Computed values

Bi incorporated on the Sb sublattice (Bi(Sb)) in As₅Ga₃In₃Sb [Pmm2, No. 25] (substituted fraction x = 1/4) was studied in DFT-PBEsol, where its computed HOMO-LUMO gap equals 0.000 eV. The (11-20) surface of Zr2B [R3m] (9.5 Å film) was studied in DFT (LDA) (remark: doubtful: the cells may differ in a second way, such as a distortion that only some of them made, so their differences needn't come from the stated change), where its vacuum work function equals 3.56 eV. Within PET-OMat-S (machine-learned potential), the (010) GaMnNi₃ surface [C2/c, No. 15] (12.9 Å thick film) is found to have a surface energy per unit area of 2.25 J/m2. S incorporated on the O sublattice (S(O)) in Lu₂O₄Sr [I4₁/amd, No. 141] (substituted fraction x = 1/16) was studied in DFT-PBEsol, where its computed largest energy gap near the Fermi level equals 2.969 eV and its computed HOMO-LUMO gap equals 2.969 eV.